At the r²SCAN level, an O atom (bonded to 3 Ga; 3.01 Å from the defect) at interstitial H (charge -1; as H on metal; nearest metals Zn at 1.6 Å, In at 1.9 Å, Zn at 2.6 Å, Ga at 3.0 Å and In at 3.3 Å) in a-InGaZnO₄ (remark: not checked against measurements; a learned potential made the glass; usually not the lowest form at this charge; without the cell's charged background, about 0.2 eV higher per unit of positive charge; with the core hole its sign may differ) shows an initial-state O 1s core-level binding energy shift relative to the O average in the defect-free film of 0.63 eV and an O 1s binding energy shift without final-state effects, relative to the same atom in the absence of the defect of -0.10 eV.